Calculated properties

PBEsol on HSE06 geometries gives the model's only N atom bonded to two Si in the amorphous Si3N4 in a stack of bilayer of a-Al2O3 on top of a-Si3N4 (remark: atoms' shifts narrowly missed their lab check; one small model of the interface) a N 1s ΔBE (initial state) vs. the a-Si3N4 interior average of -1.72 eV. PBEsol on HSE06 geometries predicts that the model's only N atom bonded to four Al in the Al0.25Ga0.75N in a stack of Si3N4/Al0.25Ga0.75N stack with interfaces on the polar Al0.25Ga0.75N faces (remark: atoms' shifts narrowly missed their lab check; one small model of the interface) has an initial-state N 1s binding-energy shift (relative to the mean line inside the Al0.25Ga0.75N) of -0.62 eV. PBEsol on HSE06 geometries predicts that the model's only N atom bonded to four Al in the Al0.25Ga0.75N in a stack of SiO2 on the polar faces of Al0.25Ga0.75N (remark: atoms' shifts narrowly missed their lab check; one small model of the interface) has an initial-state N 1s binding-energy shift (relative to the mean line inside the Al0.25Ga0.75N) of -0.46 eV.